r2SCAN+rVV10 run on C₁₃H₁₅BrNO₅Re [P1̄, No. 2] finished: electron effective mass = 13.00 electron masses
r²SCAN run on Ir1 Rh3 Y2 [R3̄m, No. 166] (remark: metallic, and in good metals electrons carry most of the heat) finished: bulk over shear modulus = 2.44, longitudinal sound speed = 5.09 km/s, transverse sound speed = 2.62 km/s, mean sound speed = 2.94 km/s, Debye temperature = 336 K, minimum lattice thermal conductivity = 0.85 W/(m K)
r2SCAN+rVV10 run on Li₂Pd(OH)₆·2H₂O [P2₁/c, No. 14] finished: electron mass within layers = 2.9 m_e, electron density of states mass = 3.0 m_e, effective density of conduction states at 300 K = 1.3e+20 per cm³, distance to the next conduction band = 0.00 eV, hole mass = 7.4 m_e, hole mass within layers = 5.2 m_e
r²SCAN run on MoSi2-type Ti₂Zn finished: absorption of a small sphere in water (400 to 700 nm) = 15 μm²/μm³, absorption of a small sphere in water (700 to 1350 nm) = 3.7 μm²/μm³
r²SCAN run on Sc5Au4Zn [P4/mmm] finished: field gradient Vzz (Zn) = 2.11 ×10²¹ V/m², field gradient's asymmetry (Zn) = 0.00, quadrupole coupling size (Zn) = 6.22 MHz, highest NQR line (Zn) = 1.87 MHz
r2SCAN+rVV10 run on Ca3 Eu1 I8 [R3̄m, No. 166] finished: distance to the next valence band of its spin = 0.00 eV, distance to the valence top of the other spin = 2.52 eV
r²SCAN run on Ga1 Li4 O6 Pt1 [C2, No. 5] finished: elastic constant (C11) = 246 GPa, elastic constant (C12) = 84.6 GPa, elastic constant (C13) = 47.5 GPa, elastic constant (C22) = 250 GPa, elastic constant (C23) = 49.1 GPa, elastic constant (C33) = 189 GPa
r2SCAN+U run on Ba3LaTi4O12 [P4/mmm] finished: plasma frequency = 2.19 eV, rms Fermi velocity = 4.02 ×10⁵ m/s, resistivity times mean free path = 41.3 ×10⁻¹⁶ Ω m², lowest plasma frequency = 2.17 eV, highest plasma frequency = 2.21 eV, resistivity times mean free path along best axis = 40.9 ×10⁻¹⁶ Ω m²